Calculated properties

Formula; Symmetry; System; Functional; Result
ordered CuSe0.5S0.5; P21; -; SOGGA; density of states within about 0.4 eV of the Fermi level 0.209 states/eV per atom
Fe2Pd5; P-1; -; DFT (r2SCAN); "lattice constant a 4.649 Å; lattice constant b 6.557 Å; lattice constant c 7.093 Å"
WReSSe3; Pmn21; -; r2SCAN+D3(BJ); "lattice constant a 3.222 Å; lattice constant b 5.611 Å; lattice constant c 12.93 Å; density 9.077 g/cm³; mean distance to the nearest neighbour 2.456 Å; mean spacing of the layers 6.466 Å"
RuPtNi2Al4; P4mm; neutral ruthenium vacancy defect, 32-atom cell; optB88-vdW; density of states within about 0.4 eV of the Fermi level 0.409 states/eV per atom
Co7Ni5; Pmm2; neutral cobalt vacancy defect (site 5 of 5), 36-atom cell; DFT (r2SCAN); "density of states within about 0.4 eV of the Fermi level 0.972 states/eV per atom; spin polarisation near the Fermi level -73.45 %; net spin moment of the cell 47.51 μB; largest spin moment on one atom 2.014 μB"
La5Ru2Au; Fmmm; Ni substituting for Ru, 1 in 8; DFT (r2SCAN); "lattice constant a 11.10 Å; lattice constant b 11.20 Å; lattice constant c 14.14 Å; mean distance from the doped site to its 9 nearest neighbours 3.025 Å; change in volume per atom -0.259 %"
trimanganese dinitride (Mn3N2); I4/mmm; fluorine dopant on a nitrogen site, 1 in 16; DFT (PBEsol); "density of states within about 0.4 eV of the Fermi level 0.650 states/eV per atom; spin polarisation near the Fermi level 0.42 %; net spin moment of the cell 0.353 μB; largest spin moment on one atom 2.818 μB"
Ca2In2Bi3(110) surface; C2/m; 8.7 Å film; hybrid DFT (HSE06); work function 3.88 eV
YGaAl2N4; Pm; neutral nitrogen vacancy defect (next to 1 Al, 2 Ga and 1 Y), 32-atom cell; DFT (r2SCAN); "net spin moment of the cell 1 μB; largest spin moment on one atom 0.067 μB"
LaZn5Ga2; Immm; Al substituting for Ga, 1 in 8; r2SCAN+D3(BJ)-ATM; density of states within about 0.4 eV of the Fermi level 0.267 states/eV per atom
barium calcium tungsten oxide (Ba2CaWO6); C2/m; (010) facet, 8.8 Å film; DFT (r2SCAN); ionization potential 5.49 eV
CsLi3Ta2Nb2S12; C2/m; -; hybrid DFT (HSE06); "density 4.579 g/cm³; mean distance to the nearest neighbour 2.486 Å; lattice constant a 13.06 Å; lattice constant b 9.235 Å; lattice constant c 9.236 Å; β of the conventional cell 135.0 °"